DFT results

Mo3ReS5TeSe2 [Pm] by DFT (LDA) (remark: doubtful: it includes the strain energy of another functional's geometry) → energy of mixing from Mo3ReS5Se3 and Mo3ReS5Te3 in the Pm structure 3.919 meV/atom